Relaxed structures from a DFT study of an As vacancy near the interface of Al2O3 on In0.5Ga0.5As(110)

They can include metastable forms and reference structures, such as a clean host or a free molecule. Learned potentials proposed many of the starting structures, and made any amorphous part.

A periodic cell (Al120As107Ga60H8In48O180, charge +2, net moment 1 μB), relaxed in HSE06:
523
Lattice="11.849 12.4576 0 -11.849 12.4576 0 0.4713 -0.3127 30.4117" pbc="T T T"
As 1.685 4.111 0.16
As 1.676 8.206 0.2
As -4.472 8.252 0.196
As 7.392 8.25 0.213
As 1.679 16.565 0.175
As 1.644 20.657 0.248
As -10.187 12.413 0.326
As 1.669 12.41 0.321
As -4.007 16.587 0.442
As 7.833 16.59 0.436
Ga 3.141 6.163 0.502
Ga 3.124 18.622 0.519
Ga -2.93 6.448 0.671
Ga -2.884 10.019 0.732
Ga 8.977 10.019 0.745
Ga -2.746 14.356 0.653
Ga 9.1 14.361 0.652
Ga -2.918 18.902 0.689
Ga 2.772 10.272 0.848
As -4.072 12.268 0.845
Ga -9.105 10.271 0.873
As 7.787 12.269 0.854
Ga -9.062 14.532 0.891
Ga 2.785 14.527 0.895
H -3.245 12.283 2.117
H 8.612 12.29 2.127
In 0.263 4.104 2.365
In 0.314 8.191 2.44
In 0.261 16.556 2.383
In -5.758 8.182 2.484
In 6.104 8.18 2.5
In -11.644 12.336 2.51
In 0.207 12.329 2.502
In -5.685 16.591 2.519
In 6.15 16.591 2.512
In 0.313 20.644 2.508
As -1.322 2.008 2.639
As 4.488 6.132 2.598
As -1.371 6.172 2.558
As -7.41 10.222 2.649
As -1.359 10.213 2.641
As 4.453 10.225 2.641
As -7.342 14.542 2.638
As -1.322 14.458 2.64
As 4.504 14.536 2.644
As -1.37 18.625 2.59
As 4.476 18.593 2.609
In -5.971 12.359 2.711
In 5.89 12.36 2.722
As -1.355 22.673 2.663
As 1.737 4.07 4.585
Ga -2.771 6.137 4.632
As -4.175 8.193 4.593
As 1.783 8.17 4.622
As 7.678 8.19 4.62
As 1.769 12.349 4.634
As -10.077 12.353 4.636
As -4.136 16.515 4.64
As 1.737 16.526 4.601
As 7.703 16.514 4.628
Ga 3.171 6.103 4.668
Ga -8.742 10.255 4.734
Ga -2.81 10.264 4.656
Ga 3.113 10.256 4.721
Ga 9.045 10.258 4.676
As -4.208 12.349 4.68
As 7.65 12.346 4.697
Ga -2.801 14.423 4.661
Ga 9.045 14.425 4.66
Ga -8.736 14.465 4.703
Ga 3.11 14.458 4.711
Ga -2.762 18.595 4.669
Ga 3.166 18.561 4.687
As 1.772 20.626 4.706
As -1.43 1.949 6.734
In 0.161 4.031 6.671
As -1.426 6.106 6.715
As 4.51 6.096 6.743
In -5.745 8.171 6.691
In 0.16 8.183 6.666
In 6.101 8.172 6.714
As -1.423 10.271 6.704
In -11.679 12.341 6.697
In 0.174 12.345 6.702
As -1.427 14.413 6.734
In -5.727 16.495 6.728
In 0.17 16.486 6.694
In 6.109 16.485 6.718
As -1.417 22.717 6.733
As -7.339 10.25 6.767
As 4.512 10.255 6.765
In -5.761 12.346 6.786
In 6.094 12.34 6.8
As -7.347 14.43 6.765
As 4.498 14.419 6.776
As -1.421 18.565 6.769
As 4.509 18.556 6.755
In 0.176 20.633 6.791
As 1.733 4.019 8.783
Ga -2.781 6.081 8.789
Ga 3.112 6.095 8.775
As -4.128 8.167 8.757
As 1.744 8.171 8.757
As 7.694 8.167 8.811
Ga -8.724 10.231 8.813
Ga 3.116 10.244 8.805
Ga 9.056 10.239 8.779
Ga -2.781 10.258 8.765
As -10.078 12.32 8.779
As -4.139 12.343 8.834
As 1.751 12.322 8.799
Ga -8.738 14.416 8.815
Ga -2.771 14.413 8.821
Ga 3.127 14.389 8.844
Ga 9.068 14.385 8.817
As -4.145 16.481 8.831
As 1.751 16.466 8.803
As 7.704 16.457 8.805
Ga 3.12 18.537 8.796
Ga -2.775 18.56 8.849
As 7.697 12.316 8.874
As 1.747 20.614 8.934
As 4.5 6.079 10.825
In -5.705 8.136 10.83
In 0.155 8.165 10.83
As -7.256 10.241 10.803
As -1.439 10.249 10.833
As 4.557 18.522 10.802
As -1.396 22.681 10.846
In 0.184 24.769 10.842
As -1.431 1.909 10.918
In 0.164 3.988 10.88
As -1.426 6.066 10.877
In 6.077 8.166 10.868
As 4.493 10.235 10.875
In 0.168 12.322 10.881
In -5.739 12.367 10.897
As -7.377 14.394 10.902
As -1.424 14.406 10.917
As 4.499 14.352 10.937
In 6.1 16.409 10.87
In -5.766 16.459 10.888
In 0.184 16.467 10.901
In 6.119 12.279 10.966
As -1.442 18.528 10.978
In 0.169 20.593 11.074
Ga -2.884 10.272 12.834
Ga -2.837 6.003 12.917
Ga 3.136 6.07 12.864
As -4.154 8.115 12.928
As 1.764 8.144 12.889
Ga -8.459 10.235 12.916
Ga 9.071 10.159 12.868
As -9.976 12.22 12.871
Ga 3.283 18.477 12.875
As 1.779 3.985 12.954
As 7.626 8.13 13.002
Ga 3.162 10.213 12.952
As 1.785 12.284 12.956
As -4.213 12.363 13.008
Ga 9.013 14.311 12.973
Ga -8.685 14.389 13.015
Ga -2.813 14.398 12.985
Ga 3.145 14.364 13.024
As -4.246 16.438 13.024
As 7.644 16.39 12.987
As 1.816 16.486 12.968
Ga -2.889 18.493 13.011
As 7.683 12.22 13.106
As 2.001 20.629 13.12
In 0.232 -0.091 14.845
In -0.011 8.138 14.802
As -1.53 10.235 14.832
In 0.053 12.308 14.904
As -1.387 1.867 15.027
In 0.214 3.966 15.041
As -1.474 5.974 14.972
As 4.389 6.062 14.978
In -5.707 8.099 15.027
As -7.066 10.32 14.961
As -1.346 14.493 15.004
In 0.156 16.629 14.989
As 4.555 18.478 14.968
As -1.5 18.737 15.039
In -1.173 21.461 14.997
In 6.011 8.102 15.091
As 4.503 10.219 15.055
In 6.115 16.362 15.13
In -5.825 16.464 15.142
As 4.505 14.336 15.151
As -7.357 14.365 15.153
In 6.205 12.276 15.337
In -5.494 12.451 15.322
As 1.433 20.764 15.511
Ga 2.607 18.659 16.445
Ga -8.918 10.057 16.47
Ga 2.583 6.321 16.653
Ga 2.76 9.924 16.775
Ga -2.858 10.234 16.901
As -10.099 12.191 16.927
Ga 8.981 10.072 16.958
As 1.685 12.213 16.959
Ga 2.855 14.38 16.999
Ga -8.982 14.453 17.023
As -3.935 16.197 17.011
As 7.969 16.171 17.023
Ga -2.82 5.942 17.057
As 1.084 8.17 17.074
Ga -2.891 18.4 17.053
As -4.206 8.02 17.17
As 1.497 4.143 17.319
As 7.516 7.954 17.253
As 7.912 12.258 17.349
Ga -2.191 14.195 17.339
As 1.465 16.611 17.267
As -3.961 12.404 17.438
Ga 9.658 14.12 17.392
H -8.666 9.346 17.949
H 3.486 9.502 18.222
O 3.239 19.156 18.179
O 3.552 6.659 18.261
O -1.485 10.002 18.288
H 7.143 16.239 18.295
H -4.722 16.31 18.301
O -1.453 22.394 18.348
O -1.036 2.836 18.49
O -1.023 15.312 18.489
O -1.906 5.543 18.875
O -8.456 13.931 18.899
O 3.375 13.937 18.891
O -1.914 18.012 18.878
O -1.334 12.973 19.002
O 10.517 12.959 18.973
O 4.872 16.597 19.044
Al -0.522 4.46 19.147
O -6.882 16.572 19.125
Al -0.542 16.929 19.148
Al 10.976 11.344 19.235
Al -0.855 11.363 19.21
Al -9.737 12.608 19.309
Al 2.096 12.608 19.314
Al 3.654 17.823 19.28
Al 3.748 20.461 19.283
Al 3.815 5.377 19.411
Al 3.849 8.003 19.386
O -6.71 9.124 19.456
Al -4.83 8.496 19.565
O 5.243 9.114 19.603
O -3.806 9.916 19.644
Al 7.037 8.483 19.674
Al -2.115 9.135 19.722
O 8.057 9.911 19.712
O 0.79 23.677 19.744
O 0.794 11.202 19.765
Al -2.119 21.589 19.796
O -3.1 7.705 19.88
O -3.09 20.153 19.914
Al -0.671 1.844 19.978
Al -0.673 14.304 19.98
Al -7.847 15.204 19.985
Al 3.96 15.218 19.962
O -5.591 11.613 20.063
O 6.269 11.652 20.06
O 2.779 4.161 20.219
O -8.638 11.263 20.163
O 3.224 11.281 20.205
O 2.709 16.602 20.193
O 2.196 20.858 20.232
O 1.113 1.379 20.268
Al -2.902 6.067 20.253
O 2.264 8.376 20.291
Al -6.978 10.633 20.347
O 1.107 13.841 20.281
Al 6.156 16.562 20.283
Al -2.879 18.515 20.279
O 4.463 19.096 20.257
O -4.573 5.452 20.447
O 0.664 5.707 20.385
O 4.539 6.652 20.427
Al 4.89 10.663 20.383
O -5.934 14.803 20.429
O 5.886 14.833 20.351
Al -5.631 16.524 20.392
O 0.652 18.192 20.387
Al 1.903 10.11 20.526
O -4.524 17.882 20.535
Al 1.877 22.585 20.532
O -0.574 8.568 20.658
O -1.786 10.77 20.75
Al -3.769 11.229 20.743
O -0.585 21.026 20.706
O -0.917 3.615 20.765
O 10.077 10.79 20.783
Al 8.054 11.259 20.769
Al -5.55 13.175 20.772
Al 6.294 13.224 20.756
O -0.914 16.09 20.771
Al 0.774 7.415 20.86
Al 0.762 19.879 20.912
O -3.817 13.015 21.105
O 8.031 13.057 21.087
O -5.226 8.011 21.308
O 6.712 7.992 21.436
Al 1.648 4.655 21.485
Al 1.609 17.102 21.482
Al 5.789 18.876 21.453
Al 5.88 6.398 21.577
O 3.528 14.658 21.65
O 10.657 13.648 21.663
O -1.196 13.665 21.676
O -8.315 14.642 21.66
Al 1.851 1.821 21.802
Al 1.847 14.278 21.809
O 5.319 17.067 21.779
O -2.059 5.958 21.863
O -6.473 17.043 21.869
O -2.043 18.414 21.89
Al -0.661 9.973 21.959
Al -0.669 22.44 22.002
O 1.201 9.979 22.143
O -6.891 10.209 22.101
O 4.986 10.242 22.135
O -6.644 12.889 22.067
O 5.224 12.923 22.066
Al -2.849 13.888 22.234
Al 9.008 13.908 22.226
O 1.196 22.447 22.153
Al -1.653 4.239 22.25
Al -1.662 16.685 22.268
O -4.109 10.503 22.37
O 7.745 10.545 22.405
O 1.134 3.238 22.51
Al -5.408 9.272 22.522
O 1.12 15.69 22.522
Al 6.458 9.298 22.583
O -3.118 15.618 22.616
O 8.741 15.634 22.612
O 2.604 5.482 22.705
O 0.557 7.092 22.677
O 2.574 17.941 22.688
O 0.546 19.56 22.709
Al -1.228 7.178 22.987
O -10.444 12.991 22.957
O 1.403 12.989 22.96
Al -7.046 14.452 22.992
Al 4.794 14.473 22.982
O 5.094 19.131 23.044
Al -1.241 19.64 23.017
Al -0.394 12.904 23.054
Al 11.457 12.91 23.056
O 5.159 6.643 23.156
O -1.422 8.906 23.167
Al -7.105 11.631 23.242
O -1.435 21.371 23.201
Al 4.299 5.071 23.326
O -0.809 11.263 23.278
O 11.044 11.272 23.313
Al 4.748 11.664 23.254
Al 4.281 17.538 23.268
O -0.716 4.428 23.714
Al 1.958 9.704 23.716
O -2.917 12.909 23.705
O 8.94 12.936 23.701
O -0.728 16.871 23.733
Al 1.952 22.159 23.73
O 2.876 8.22 23.835
O 2.86 20.672 23.824
Al 1.948 6.66 23.903
Al -3.901 11.399 23.931
O -5.416 14.439 23.877
O 6.434 14.473 23.87
Al 1.944 19.11 23.911
Al 7.95 11.438 23.97
O -7.58 15.907 24.025
O 4.262 15.928 24
O -5.706 8.726 24.145
O -8.649 10.925 24.135
O 3.188 10.95 24.133
O 4.07 13.242 24.143
Al -4.27 15.77 24.122
Al 7.588 15.798 24.108
O 6.129 8.764 24.202
O -5.599 11.708 24.173
O 6.25 11.748 24.189
O -7.775 13.218 24.152
O -0.68 1.607 24.345
Al 0.463 3.036 24.29
Al 0.451 15.476 24.302
Al 4.509 7.682 24.407
O -0.686 14.043 24.358
Al 4.51 20.14 24.357
Al 2.333 13.045 24.487
Al -9.515 13.061 24.486
O -1.729 6.742 24.611
Al -1.134 10.064 24.584
O 6.903 17.247 24.637
O -1.731 19.194 24.636
Al -1.14 22.531 24.617
O -4.935 17.225 24.657
O 2.057 2.277 24.945
O 3.582 6.055 24.899
O 0.689 9.72 24.906
O -2.985 10.297 24.935
O 2.054 14.726 24.944
O 3.602 18.514 24.867
O 0.684 22.177 24.92
O 8.866 10.328 24.967
Al -2.362 13.752 25.228
Al 9.501 13.783 25.217
Al -0.617 5.374 25.256
Al -5.86 13.134 25.275
Al 6.011 13.187 25.261
O 8.81 15.416 25.344
Al -0.619 17.82 25.272
O 0.897 6.436 25.38
O -3.043 15.391 25.352
O 0.904 18.877 25.391
Al 3.687 15.288 25.541
Al -8.156 15.284 25.566
O 0.238 3.876 25.848
Al -5.303 8.522 25.871
Al 6.541 8.517 25.917
O 7.722 12.966 25.94
O 0.235 16.321 25.859
Al -8.53 11.072 25.976
Al 3.31 11.061 25.979
O -9.804 12.297 26.035
O 2.043 12.292 26.042
O -4.137 12.946 25.951
O -4.328 7.033 26.056
Al -2.58 7.059 26.143
O -7.041 8.208 26.076
O 4.808 8.189 26.128
O -4.331 19.482 26.079
Al -2.583 19.505 26.17
O -6.917 11.512 26.287
O 4.919 11.488 26.297
O -6.846 14.287 26.328
O 5.004 14.3 26.316
Al -5.008 17.78 26.29
Al 6.841 17.795 26.276
O -1.084 10.343 26.359
O -1.082 22.787 26.392
Al 3.771 5.645 26.632
Al 3.776 18.105 26.605
O 2.986 4.018 26.726
O -1.655 5.677 26.748
O 2.988 16.482 26.705
O 2.51 9.739 26.818
Al 0.643 9.975 26.764
Al -2.871 10.121 26.765
Al 8.976 10.117 26.794
O -1.649 18.127 26.767
O 2.519 22.205 26.814
Al 0.651 22.428 26.778
O -4.719 9.84 26.884
O 7.131 9.837 26.922
O -1.766 13.89 26.871
O 10.087 13.906 26.861
O 5.36 5.459 27.064
Al 1.175 6.847 27.133
Al 8.978 15.539 27.149
O 5.362 17.941 27.054
Al 1.18 19.295 27.143
Al 1.318 3.697 27.241
Al -2.871 15.524 27.155
Al 1.326 16.147 27.244
O -2.406 8.395 27.27
O -2.405 20.845 27.292
O 2.89 6.992 27.427
O 2.899 19.452 27.407
Al 3.725 8.595 27.513
O -4.128 16.776 27.487
O 7.716 16.788 27.475
Al 3.74 21.05 27.475
O 0.294 8.303 27.576
O 0.306 20.755 27.59
Al -6.089 10.756 27.662
Al 5.747 10.761 27.677
Al -3.932 12.816 27.716
Al 7.918 12.825 27.709
O 0.939 2.004 27.811
Al -10.095 12.808 27.814
Al 1.755 12.803 27.82
O 0.942 14.458 27.817
O 0.741 5.295 27.939
O 0.75 17.744 27.949
O -2.781 11.482 27.967
O 0.491 11.485 27.954
O 9.069 11.495 27.973
O 0.498 23.945 27.957
Al -6.894 13.686 28.075
Al 4.953 13.697 28.066
Al -0.77 1.882 28.229
O -8.46 13.022 28.241
O 3.39 13.033 28.24
Al -0.767 14.331 28.232
O -1.45 3.533 28.3
Al -0.994 5.234 28.333
O -5.569 12.351 28.281
O 6.279 12.364 28.271
O -3.804 14.459 28.271
O 8.045 14.47 28.26
O -1.448 15.98 28.307
Al -0.986 17.68 28.35
O -7.101 9.595 28.437
O 4.735 9.607 28.469
Al -1.194 8.271 28.607
Al -1.184 20.724 28.623
Al -1.134 11.496 28.776
Al 10.719 11.499 28.777
Al -4.893 15.782 28.863
Al 6.955 15.792 28.852
O -6.413 15.035 29.022
O 5.433 15.049 29.007
O -1.337 6.623 29.338
O -1.325 19.074 29.353
O -1.27 9.826 29.479
O -1.152 13.182 29.493
O 10.697 13.189 29.489
O -1.266 22.288 29.485
H 4.691 5.855 29.769
H 4.67 18.329 29.781
